DFT results

Compound & Space group & Case & Method & Remark & Result & expt. \\
\hline
PtCo2PdNi4 & Pmmm & +0.5% uniaxial strain along [100] & r²SCAN & doubtful: the cells may be in different spin or electronic states, so their differences needn't come from the stated change & density of states within about 0.2 eV of the Fermi energy 1.038 states/eV per atom; spin polarisation in the vicinity of the Fermi level -75.06 %; largest on-site spin moment 2.070 Bohr magnetons & - \\
FeTe & P6$_3$/mmc, hexagonal & - & AM05 & - & calculated E$_g$ 0.0 eV & - \\
Hf$_4$Ir$_2$Co & R$\bar{3}$m, rhombohedral & - & GGA-PBEsol & - & ΔE$_f$ -0.7 eV atom⁻¹ & - \\
S & Cmcm, orthorhombic & pressurized to 3 GPa & HSE06+D3 & - & calculated E$_g$ 1.6 eV & S (native sulfur, Fddd) at ambient pressure: band gap 2.6 eV (approximate) \\
Fe$_2$Ni & P$\bar{3}$m1, trigonal & -3% (11$\bar{2}$0) biaxial strain & GGA-PBEsol & - & volume per atom 10 A^3/atom & - \\
NaBiZr$_2$O$_6$ & C2/m, monoclinic & - & r²SCAN & doubtful & m$_h$* (harmonic average over directions) 2.087 m_e & - \\
La$_3$Cu$_2$Ge$_4$ & C2/m, monoclinic & - & GGA-PBEsol & - & density of states within about 0.2 eV of the Fermi energy 0.436 states/eV per atom & - \\
V4Ta5 & I4/mmm & - & PET-OMat-S (machine-learned potential) & - & bulk modulus B 177 GPa & - \\